DFT results

1. gas-phase dissociation MoCl3(OEt) → MoCl2(OEt) + Cl: r²SCAN-D4//ωB97X-D3(BJ) (remark: not checked against measurements) bond dissociation energy at 0 K 3.61 eV
2. gas-phase dissociation InMe2(CH2Ph) → InMe2 + CH2Ph: PBE0-D3(BJ)//ωB97X-D3(BJ) (remark: not checked against measurements) bond dissociation energy at 0 K 2.13 eV
3. gas-phase dissociation GaMe2(Me-amd) → GaMe2 + Me-amd, Me-amd: N,N'-dimethylacetamidinato: PBE0-D3(BJ)//ωB97X-D3(BJ) (remark: not checked against measurements) bond dissociation energy at 0 K 4.04 eV
4. gas-phase dissociation Zr(MeCp)2Me(OMe) → Zr(MeCp)2(OMe) + CH3: B2GP-PLYP-D3(BJ)//ωB97X-D3(BJ) (remark: not checked against measurements) bond dissociation energy at 0 K 2.53 eV
5. the gas-phase dissociation PH2I → PH2 + I: CCSD(T)//ωB97X-D3(BJ) (remark: not checked against measurements) bond dissociation energy at 0 K 2.06 eV
6. CBrI2 + H channel of gas-phase CHBrI2 dissociation: PBE0-D3(BJ)//ωB97X-D3(BJ) (remark: not checked against measurements) bond dissociation energy at 0 K 3.72 eV
7. WOBr + Br channel of gas-phase WOBr2 dissociation: PBE0-D3(BJ)//ωB97X-D3(BJ) (remark: not checked against measurements; a ground state's spin is unsure) bond dissociation energy at 0 K 4.05 eV
8. gas-phase dissociation NiH(acac) → NiH + acac, acac: acetylacetonato: PBE0-D3(BJ)//ωB97X-D3(BJ) (remark: not checked against measurements) bond dissociation energy at 0 K 3.55 eV
9. gas-phase dissociation Hguan → CH3CHNHC(N(CH3)2)NCH(CH3)2 + CH3, parent molecule: N,N'-diisopropyl-N'',N''-dimethylguanidine: ωB97M-V//ωB97X-D3(BJ) (remark: not checked against measurements) bond dissociation energy at 0 K 3.51 eV
10. V(CF3)Cl2 + Cl channel of gas-phase V(CF3)Cl3 dissociation: ωB97M-V//ωB97X-D3(BJ) (remark: not checked against measurements) bond dissociation energy at 0 K 3.14 eV
11. gas-phase dissociation Hf(tBu)Cl3 → Hf(tBu)Cl2 + Cl: B2GP-PLYP-D3(BJ)//ωB97X-D3(BJ) (remark: not checked against measurements) bond dissociation energy at 0 K 5.48 eV
12. bond breaking in a free LiH molecule to give neutral Li and H atoms: CCSD(T)//ωB97X-D3(BJ) (remark: not checked against measurements) bond dissociation energy at 0 K 2.40 eV
13. the gas-phase dissociation W(CO)3(NH3) → W(CO)2(NH3) + CO: B2GP-PLYP-D3(BJ)//ωB97X-D3(BJ) (remark: not checked against measurements) bond dissociation energy at 0 K 3.16 eV
14. NbFCl3 + F channel of gas-phase NbF2Cl3 dissociation: PBE0-D3(BJ)//ωB97X-D3(BJ) (remark: not checked against measurements) bond dissociation energy at 0 K 4.62 eV
15. gas-phase dissociation RuCp(SiH3)(CO)2 → RuCp(CO)2 + SiH3: B2GP-PLYP-D3(BJ)//ωB97X-D3(BJ) (remark: not checked against measurements) bond dissociation energy at 0 K 3.35 eV
16. bond breaking in a free NiBr molecule to give neutral Ni and Br atoms: B2GP-PLYP-D3(BJ)//ωB97X-D3(BJ) (remark: not checked against measurements; includes a large, rough spin-orbit shift) bond dissociation energy at 0 K 3.38 eV
17. the gas-phase dissociation MoO2(OMe)2 → MoO2(OMe) + OCH3: r²SCAN-D4//ωB97X-D3(BJ) (remark: not checked against measurements) bond dissociation energy at 0 K 4.12 eV
18. the gas-phase dissociation C2HF3 → CF2 + CHF, parent molecule: trifluoroethylene: r²SCAN-D4//ωB97X-D3(BJ) (remark: not checked against measurements) bond dissociation energy at 0 K 4.83 eV
19. SiF3(OCH2CF3) → SiF3 + OCH2CF3 (gas phase): r²SCAN-D4//ωB97X-D3(BJ) (remark: not checked against measurements) bond dissociation energy at 0 K 5.05 eV
20. SiFBrI + H channel of gas-phase SiHFBrI dissociation: ωB97M-V//ωB97X-D3(BJ) (remark: not checked against measurements) bond dissociation energy at 0 K 3.82 eV
21. gas-phase dissociation Ta(NEtMe)3 → Ta(NEtMe)2 + NEtMe: PBE0-D3(BJ)//ωB97X-D3(BJ) (remark: not checked against measurements) bond dissociation energy at 0 K 3.53 eV
22. the gas-phase dissociation AlMe3(NCMe) → AlMe3 + MeCN, NCMe: acetonitrile: PBE0-D3(BJ)//ωB97X-D3(BJ) (remark: not checked against measurements) bond dissociation energy at 0 K 0.74 eV
23. gas-phase dissociation ZnCl(dmp) → ZnCl + dmp, dmp: 3-dimethylaminopropyl: B2GP-PLYP-D3(BJ)//ωB97X-D3(BJ) (remark: not checked against measurements) bond dissociation energy at 0 K 3.58 eV
24. gas-phase dissociation WCl5(OMe2) → WCl5 + Me2O: B2GP-PLYP-D3(BJ)//ωB97X-D3(BJ) (remark: not checked against measurements) bond dissociation energy at 0 K 0.90 eV